HISS+SOC predicts that CoPtAl5 (Cm) has an electronic density of states near the Fermi level (within about 0.2 eV) of 0.236 states/eV per atom.
MEAM (force field) gives Ni$_5$V (C2/m, No. 12) (+1.5% [001] uniaxial strain) (remark: without LO-TO splitting) an ω$_{max}$(Γ) of 436 cm⁻¹.
PET-OMAD-S (machine-learned potential) gives Ba$_2$Ca$_2$OSb$_2$ (I4/mmm, No. 139) a κ$_l$,avg (300 K) of 2.563 W m⁻¹ K⁻¹, an in-plane (⊥ c) lattice thermal conductivity at 300 K of 3.172 W m⁻¹ K⁻¹, a lattice thermal conductivity parallel to c (300 K) of 1.345 W m⁻¹ K⁻¹ and an isotopically pure lattice thermal conductivity κ$_{pure}$ at 300 K, averaged over x, y and z of 2.576 W m⁻¹ K⁻¹.
r2SCAN gives ordered LaSn$_{0.5}$Ge$_{0.5}$ (Pm, No. 6) an atomic volume of 29.7 Å^3/atom.